First-principles data

According to r2SCAN, heavily manganese-doped 4H-SiC (P6_3mc) with 1.56% silicon-site substitution (7.6×10²⁰ cm⁻³) (periodic array of neutral dopants, site beside 4 C (quasi-cubic), at the undoped r2SCAN lattice, site symmetry 3m, no spin-orbit coupling) (remark: not checked against measurements; another form is close in energy, and other methods may prefer it) has a computed centroid of the second-lowest majority-spin Mn-d-derived gap state relative to E_VBM of 1.53 eV, a computed bottom of the second-lowest majority-spin Mn d level in the gap (above the valence band edge) of 1.44 eV, a computed top of the second-lowest majority-spin Mn d level in the gap (above the valence band edge) of 1.60 eV, a filling of the second-lowest majority-spin Mn d level in the gap of 0.0 % and a share on Mn of the second-lowest majority-spin Mn d level in the gap of 53 %.